First-principles data

Crystal  System  Functional  Remark  Result
splitting of molecularly adsorbed Si₂ into 2 Si adatoms on Al/Ni-terminated NiAl(110)  -  harmonic transition-state theory on optB88-vdW//rev-vdW-DF2  the same calculation in rev-vdW-DF2 missed its lab check on barriers; the saddle has no imaginary mode on a rigid slab  log10 of the forward rate constant in s⁻¹ at 200 °C 10.0; log10 of the forward rate constant in s⁻¹ at 300 °C 10.5; log10 of the forward rate constant in s⁻¹ at 400 °C 10.8; log10 of the backward rate constant in site⁻¹ s⁻¹ at 300 °C and unit coverages 12.7
one N atom replacing one O atom in a-InGaZnO₄ at a reduced density of 5.24 g/cm³  in place of an O atom that was bonded to Ga at 1.80 and 1.87 Å and Zn at 1.95 Å, Fermi level at the bottom of the conduction band, with 1/2 N₂ and 1/2 O₂ as references  r2SCAN meta-GGA  a learned potential made the glass; not checked against measurements, and a related check on crystals missed; one site in one model  energy of formation for charge state -1 4.25 eV
B-doped wurtzite Ga₀.₇₅Sc₀.₂₅N with B on 8.33% of cation sites  σ = 0, monodomain, single SQS configuration, Ga₃₂Sc₁₂B₄N₄₈  r²SCAN+rVV10  this method missed its lab check  d33 8.9 pm/V; d31 -3.6 pm/V; d15 -3.4 pm/V; effective piezoelectric coefficient d33,f of a clamped film along c 5.84 pm/V
the aqueous equilibrium [Ce(NH3)(H2O)8]³⁺ ⇌ [Ce(NH3)(OH)(H2O)6]²⁺ + H2O + H⁺  -  PBE0-D3(BJ)/SMD//B3LYP-D4 with no outer waters and a literature proton hydration energy  the same calculation in ωB97M-V/SMD missed its lab check; the method's mean absolute error on like measurements is 4.1 log units  dissociation constant (pKa, 25 °C) 8.1
a Ge dangling bond (backed by two Ge and one O) near the interface of GeO2 on Ge(001)  0.9 Å into the Ge from interface 1, total charge 0, reaction: Ge-H + H′2 → Ge-H′ + HH′  RPBE  one path at one site in one model; an end point may not be fully relaxed; not checked against measurements  energy of the reaction's starting structure, taking the isolated uncharged passivated site plus H₂ in vacuum as zero 0.77 eV
CCHCHCHCHC* + O* → CCHCHCCHC* + OH* step on the (0001) surface of Ru  -  harmonic transition-state theory on r²SCAN+rVV10//rev-vdW-DF2  the same calculation in rev-vdW-DF2 missed its lab check on barriers  log10 k_fwd (s⁻¹ per site, unit coverages) at 200 °C -3.8; log10 k_fwd (s⁻¹ per site, unit coverages) at 300 °C -0.7; log10 k_fwd (s⁻¹ per site, unit coverages) at 400 °C 1.5; log10 of the backward rate constant in site⁻¹ s⁻¹ at 300 °C and unit coverages 2.5
ZrCl₄(OH₂) → ZrCl₄ + H₂O (gas phase)  -  PBE0-D3(BJ)//ωB97X-D3(BJ)  not checked against measurements  bond dissociation energy at 0 K 0.58 eV
bare W(110) surface relative to amorphous SiO₂ with 4.1 OH nm⁻²  initial uptake of HfCl4 after the inhibitor benzotriazole (100 Pa; a layer with a one-molecule gap in each cell wherever it stays), p_precursor = 10 Pa  transition-state theory on r²SCAN+rVV10 (no better than guessing on published processes)  this method missed its lab check on sticking probabilities; first steps on ideal surfaces, not a film's selectivity; one patch of a glass that a learned potential made; the limits are for a further step that takes 1 s or no time; the slab has a lower form; this approach missed its lab check on selectivity; uptake on SiO2 may be too low; uptake on W(110) may be too high  lower limit of log_10[R_uptake(W(110))/R_uptake(SiO₂)] at 250 °C 0.0; upper limit of the log10 uptake-rate ratio W(110)/SiO₂ at 250 °C 1.7
one Kr atom on free-standing monolayer h-BN with a triangular nine-atom hole (six B and three N) whose 9 rim atoms each carry one H  -  r²SCAN+rVV10  r2SCAN+rVV10 missed its lab check on the few such cases measured  ΔETS for permeation (vs. free gas) 0.154 eV; physisorption energy E_phys (negative if exothermic) -0.157 eV; ΔE‡ for passage through the sheet from the physisorption well 0.31 eV
the gas-phase dissociative ionization e⁻ + RuCl2Br → RuCl2 + Br⁺ + 2 e⁻  -  CCSD(T)//ωB97X-D3(BJ)  not checked against measurements  thermochemical threshold at 0 K 13.56 eV
single Rh adatom on unpassivated Ti-terminated TiN(111)  -  transition-state theory on r²SCAN+rVV10 with rev-vdW-DF2's prefactor  this method missed its lab check on barriers; the program warned about an electronic state; the slab's magnetism may be an artefact  single-path hopping rate in the most favorable direction at 25 °C 4.2e+08 s⁻¹; single-path hopping rate in the most favorable direction at 100 °C 2.2e+09 s⁻¹; single-path hopping rate in the most favorable direction at 250 °C 1.5e+10 s⁻¹; single-path hopping rate in the most favorable direction at 400 °C 4.3e+10 s⁻¹
gas-phase ion-pair formation e⁻ + MoCl3(OMe) → MoCl2(OMe)⁺ + Cl⁻ + e⁻  -  PBE0-D3(BJ)//ωB97X-D3(BJ)  not checked against measurements  thermochemical threshold at 0 K 7.85 eV
La-doped wurtzite Al₀.₇₅Sc₀.₂₅N with La on 8.33% of cation sites  zero external stress, random alloy modelled by one Al₃₂Sc₁₂La₄N₄₈ SQS  r²SCAN+rVV10  -  effective coordination number of nitrogen 3.6; average bond distance of N to its bonded neighbors 1.951 angstrom
amorphous In-Zn-O with In:Zn = 2:1  In atom (bonded to 5 O at 2.10 to 2.28 Å), defect-free, melt-quenched sample 1  LAK on r²SCAN geometries  such values missed their lab check, which had only other elements; a learned potential made the glass  C_Q(¹¹⁵In) 287 MHz
amorphous Ga₂O₃ (a-Ga₂O₃)  O atom (bonded to 3 Ga; 3.46 Å from the defect) at interstitial H (charge -1; as a hydroxyl; nearest metals Ga at 2.4 Å, Ga at 2.6 Å, Ga at 2.7 Å, Ga at 2.8 Å and Ga at 2.9 Å)  LAK on r²SCAN geometries  such values missed their lab check; a learned potential made the glass; metals trap two of the electrons, and in HSE06 such forms are almost never as stable as charge +1; includes a lasting rearrangement of the glass  C_Q(¹⁷O) 5.86 MHz
diamond cubic Si  Zn–Sn complex (Zn_Si–Sn_Si), charge -1, spin 1/2, about C3v symmetry, nucleus: Si with 4 Si at 2.35 to 2.36 Å, 5.99 Å from the atom with the most spin, mean of 3 alike  DD-PBE0 on HSE06 geometries  -  site spin magnetisation (Voronoi-cell integration) 0.013 electrons
polar o-phase of HfO₂ (Pca2_1) with Sn substituting 6.25% of the cations and 1.56% of the O sites left vacant without charge compensation  zero pressure, single Hf₃₀Sn₂O₆₃ SQS realization, uniform (no nucleation or domain walls) switching via Pbcm with through-plane O displacement past the cations  DFT (PBEsol)  not checked against measurements  energy barrier for polarization reversal 156.8 meV per formula unit; E_reversed − E_initial (dopants fixed in place) 0.1 meV per formula unit; Psp (half the switching charge along c) 67.9 μC/cm²
amorphous 1:1:4 indium-gallium-zinc oxide  O atom (bonded to 1 In and 2 Zn; 2.98 Å from the defect) at interstitial H (charge -1; as a hydroxyl; nearest metals Zn at 2.5 Å, Zn at 2.5 Å, Zn at 2.5 Å, Zn at 2.6 Å and Zn at 3.1 Å)  HSE06 on r²SCAN geometries  such values missed their lab check; a learned potential made the glass; metals trap two of the electrons, and in HSE06 such forms are almost never as stable as charge +1; the sign means little, as η is near 1  C_Q(¹⁷O) 3.44 MHz
isolated neutral Ni–Ag atom pair  for the lowest-energy unrestricted determinant found  scalar-relativistic LDA  unlike r2SCAN's  number of unpaired electrons (nα − nβ) at r = 0.4 Å 1
bare Cu(111)  reaction AlMe3 → AlMe2* + Me* (AlMe3 = trimethylaluminium) at a full inhibitor layer of acetic acid (bound by AcOH → C2H3O2* + ½ H2; 6.7 per nm²), 1.48 nm² cell, gas at 10 Pa  transition-state theory on optB88-vdW//r²SCAN+rVV10  not checked against measurements; from a constrained structure, not a true saddle; the inhibitors move aside, over an unknown barrier; with estimated vibrations  log10 of the net turnover frequency in s⁻¹ at 150 °C, neglecting competing reactions -1.9; log10 of the net turnover frequency in s⁻¹ at 250 °C, neglecting competing reactions -1.5; log10 of the net turnover frequency in s⁻¹ at 350 °C, neglecting competing reactions -1.4
an isolated pair of neutral Cr and Fe atoms  lowest electronic state found, relative to the separate atoms  scalar-relativistic ωB97M-V  not checked against measurements  interaction energy at a separation of 0.2 Å 11440.8 eV; interaction energy at a separation of 0.25 Å 6944.6 eV; interaction energy at a separation of 0.3 Å 4443.8 eV; interaction energy at a separation of 0.35 Å 2998.7 eV; interaction energy at a separation of 0.4 Å 2119.8 eV; interaction energy at a separation of 0.45 Å 1536.4 eV
amorphous 4:1:1 indium-gallium-zinc oxide  O atom (bonded to 3 In and 1 Zn; 2.65 Å from the defect) at interstitial H (charge -1; as H on metal; nearest metals In at 1.8 Å, Zn at 2.1 Å, In at 2.6 Å, Zn at 2.8 Å and In at 3.0 Å)  LAK on r²SCAN geometries  such values missed their lab check; a learned potential made the glass; usually not the lowest form at this charge  C_Q(¹⁷O) 1.91 MHz
the gas-phase dissociative ionization e⁻ + GeMeEt → GeMe + C2H5⁺ + 2 e⁻  -  B2GP-PLYP-D3(BJ)//ωB97X-D3(BJ)  not checked against measurements  thermochemical threshold at 0 K 10.63 eV
single gas-phase pair of neutral Hg atoms  lowest electronic state found, relative to the separated-atom limit  scalar-relativistic PBE0  not checked against measurements  interaction energy at a separation of 0.45 Å 8303.7 eV; interaction energy at a separation of 0.5 Å 5780.1 eV; interaction energy at a separation of 0.6 Å 3044.1 eV; interaction energy at a separation of 0.7 Å 1724.4 eV; interaction energy at a separation of 0.8 Å 1019.7 eV; interaction energy at a separation of 0.9 Å 625.2 eV